Calculated properties

## low-density a-InGaZnO4 model with ρ = 5.24 g·cm⁻³, O atom (bonded to 1 In and 2 Ga at 1.83 to 2.12 Å), defect-free, quenched sample 5
DFT-r2SCAN results
remark: such values missed their lab check; a learned potential made the glass
quadrupole coupling C_Q of ¹⁷O: 5.27 MHz
field-gradient asymmetry η: 0.28

## amorphous indium zinc oxide with an atomic In:Zn ratio of 1:3, O atom (bonded to 3 In and 1 Zn; 3.59 Å from the defect) at an O vacancy holding one H (charge +1; as H on metal; the missing O was bonded to 1 In and 3 Zn; nearest metals Zn at 1.9 Å, Zn at 2.0 Å, In at 2.3 Å, Zn at 2.4 Å and Zn at 3.1 Å)
DFT-r2SCAN results
remark: such values missed their lab check; a learned potential made the glass
quadrupole coupling C_Q of ¹⁷O: -1.15 MHz
field-gradient asymmetry η: 0.63

## a-Ga2O3, O atom (bonded to 3 Ga; 3.56 Å from the defect) at interstitial H (charge +1; as a hydroxyl; nearest metals Ga at 2.4 Å, Ga at 2.5 Å, Ga at 2.6 Å, Ga at 2.6 Å and Ga at 2.7 Å)
HSE06 on r2SCAN geometries results
remark: such values missed their lab check; a learned potential made the glass
quadrupole coupling C_Q of ¹⁷O: 5.17 MHz

## amorphous gallium zinc oxide with an atomic Ga:Zn ratio of 2:1, O atom (bonded to 3 Ga and 1 Zn; to 2 Ga and 1 Zn without the defect; 2.08 Å from the defect) at an O vacancy holding two H (charge +2; as one H on metal and a hydroxyl; the missing O was bonded to 3 Ga; nearest metals Ga at 1.6 Å, Ga at 2.0 Å, Ga at 2.3 Å, Zn at 3.1 Å and Ga at 3.2 Å)
DFT-r2SCAN results
remark: such values missed their lab check; a learned potential made the glass
quadrupole coupling C_Q of ¹⁷O: 4.06 MHz
field-gradient asymmetry η: 0.66

## amorphous phase of In-Ga-Zn-O with 3:1:2 cation stoichiometry, O atom (bonded to 4 In; 3.01 Å from the defect) at an O vacancy holding one H (charge +1; as H on metal; the missing O was bonded to 3 In and 1 Zn; nearest metals Zn at 1.7 Å, In at 2.2 Å, In at 2.5 Å, In at 2.6 Å and In at 3.4 Å)
LAK on r2SCAN geometries results
remark: such values missed their lab check; a learned potential made the glass; includes a lasting rearrangement of the glass
quadrupole coupling C_Q of ¹⁷O: 1.46 MHz

## amorphous phase of In-Ga-Zn-O with 1:2:1 cation stoichiometry, O atom (bonded to 1 Ga and 3 Zn at 1.86 to 2.14 Å), defect-free, quenched sample 1
LAK on r2SCAN geometries results
remark: such values missed their lab check; a learned potential made the glass
quadrupole coupling C_Q of ¹⁷O: -2.31 MHz

## amorphous phase of In-Ga-Zn-O with 10:1:1 cation stoichiometry, O atom (bonded to 3 In and 1 Ga at 2.00 to 2.41 Å), defect-free, quenched sample 2
r2SCAN with semicore states results
remark: such values missed their lab check; a learned potential made the glass
quadrupole coupling C_Q of ¹⁷O: 2.70 MHz

## amorphous phase of In-Ga-Zn-O with 2:1:1 cation stoichiometry, O atom (bonded to 2 In and 1 Ga; 1.78 Å from the defect) at interstitial H (charge -1; as a hydroxyl; nearest metals Zn at 2.5 Å, Ga at 2.8 Å, In at 2.8 Å, In at 3.0 Å and In at 3.0 Å)
DFT-r2SCAN results
remark: such values missed their lab check; a learned potential made the glass; it may ionize in a larger cell; metals trap two of the electrons, and in HSE06 such forms are almost never as stable as charge +1
quadrupole coupling C_Q of ¹⁷O: -4.13 MHz
field-gradient asymmetry η: 0.83

## amorphous In-Ga-Zn oxide (In:Ga:Zn = 1:3:2), O atom (bonded to 1 In, 1 Ga and 1 Zn; 3.58 Å from the defect) at an O vacancy holding two H (charge +2; as one H on metal and a hydroxyl; the missing O was bonded to 2 In and 1 Ga; nearest metals Ga at 1.9 Å, In at 2.1 Å, In at 2.2 Å, Ga at 3.2 Å and Ga at 3.2 Å)
DFT-r2SCAN results
remark: such values missed their lab check; a learned potential made the glass
quadrupole coupling C_Q of ¹⁷O: -5.43 MHz
field-gradient asymmetry η: 0.77

## amorphous In-Ga-Zn oxide (In:Ga:Zn = 4:2:3), O atom (bonded to 2 In and 1 Ga; 2.70 Å from the defect) at interstitial H (charge -1; as a hydroxyl; nearest metals In at 2.6 Å, In at 2.7 Å, In at 2.8 Å, In at 2.8 Å and Zn at 3.1 Å)
LAK on r2SCAN geometries results
remark: such values missed their lab check; a learned potential made the glass; it may ionize in a larger cell; metals trap two of the electrons, and in HSE06 such forms are almost never as stable as charge +1; includes a lasting rearrangement of the glass
quadrupole coupling C_Q of ¹⁷O: 4.75 MHz

## amorphous In-Ga oxide (In:Ga = 3:1), O atom (bonded to 2 In and 1 Ga; to 2 In and 2 Ga without the defect; 2.57 Å from the defect) at an O vacancy holding one H (charge -1; as H on metal; the missing O was bonded to 3 In and 1 Ga; nearest metals In at 2.1 Å, Ga at 2.2 Å, In at 2.5 Å, In at 2.7 Å and In at 3.7 Å)
HSE06 on r2SCAN geometries results
remark: such values missed their lab check; a learned potential made the glass; it may ionize in a larger cell; metals trap two of the electrons, and in HSE06 such forms are almost never as stable as charge +1
quadrupole coupling C_Q of ¹⁷O: 5.70 MHz

## amorphous phase of In-Ga-Zn-O with 5:1:3 cation stoichiometry, O atom (bonded to 2 In, 1 Ga and 1 Zn; 3.88 Å from the defect) at interstitial H (charge +1; as a hydroxyl; nearest metals In at 2.6 Å, Zn at 2.6 Å, In at 2.6 Å, In at 2.6 Å and In at 2.7 Å)
HSE06 on r2SCAN geometries results
remark: such values missed their lab check; a learned potential made the glass
quadrupole coupling C_Q of ¹⁷O: 1.97 MHz

## amorphous indium zinc oxide with an atomic In:Zn ratio of 1:2, O atom (bonded to 1 In and 3 Zn at 1.92 to 2.18 Å), defect-free, quenched sample 1
r2SCAN with semicore states results
remark: such values missed their lab check; a learned potential made the glass
quadrupole coupling C_Q of ¹⁷O: -2.66 MHz

## amorphous phase of In-Ga-Zn-O with 1:1:2 cation stoichiometry, O atom (bonded to 1 In, 1 Ga and 2 Zn at 1.86 to 2.21 Å), defect-free, quenched sample 6
LAK on r2SCAN geometries results
remark: such values missed their lab check; a learned potential made the glass
quadrupole coupling C_Q of ¹⁷O: 3.24 MHz

## amorphous indium gallium oxide with an atomic In:Ga ratio of 1:1, O atom (bonded to 2 In and 1 Ga; 3.23 Å from the defect) at interstitial H (charge +1; as a hydroxyl; nearest metals In at 2.6 Å, In at 2.7 Å, In at 2.7 Å, In at 3.0 Å and Ga at 3.0 Å)
LAK on r2SCAN geometries results
remark: such values missed their lab check; a learned potential made the glass; includes a lasting rearrangement of the glass
quadrupole coupling C_Q of ¹⁷O: 5.10 MHz

## amorphous In2O3, O atom (bonded to 3 In at 2.07 to 2.09 Å), defect-free, quenched sample 2
HSE06 on r2SCAN geometries results
remark: such values missed their lab check; a learned potential made the glass
quadrupole coupling C_Q of ¹⁷O: 4.28 MHz